DFT results

According to PBEsol at r2SCAN's lattice, the Sn$_\text{Si}$–Si$_\text{i}$ pair in Si (silicon) (defect charge +2, point group C2v) has a mean Si–Si distance (defect Si to 4 neighbours, 64-site cell, 1 k-point) of 2.479 angstrom.